Crystal	System	Theory	d<sub>min</sub>(As–In), q = 0 [Å]	Arsenic displacement from the lattice site in the 0 charge state [Å]
rhombohedral InSe	As substitutional on Se, Wyckoff 3a site, 3-fold coordinated by In, mean neighbour distance 2.65 Å	HSE	2.59	0.17